Calculated properties

We ran r2SCAN+U on SrWF5 (C2/c, No. 15) and found that its Sr a-axis RMS displacement at 298 K is 0.091 angstrom, its √⟨u_b²⟩ of Sr at 298 K is 0.099 angstrom, its rms displacement of Sr along c at 298 K is 0.103 angstrom, its W a-axis RMS displacement at 298 K is 0.085 angstrom, its √⟨u_b²⟩ of W at 298 K is 0.090 angstrom and its rms displacement of W along c at 298 K is 0.088 angstrom.